According to r2SCAN+rVV10, the band of the antisymmetric Si-C stretch of CH3 bonded to Si (mixed with the rock of CH3 bonded to Si; one mode per cell) at the reacting site after the step O-H* + SiMe3(NMe2) → O-SiMe3* + HNMe2 on α-cristobalite SiO₂(101) with a single-silanol density of 4.9 nm⁻² (cell covering 1.6 square nanometres) (remark: such values missed their lab check in r2SCAN+rVV10; the product may have lower forms; less sure, as it couples to atoms that were held) has a harmonic vibrational frequency of 694 1/cm.